First-principles data

* Si [Fd-3m], ordered alloy with B on 1 of 16 Si sites, neutral Si15B cell of symmetry F-43m: DFT-PBEsol average lattice constant a (per host unit cell) 5.332 Å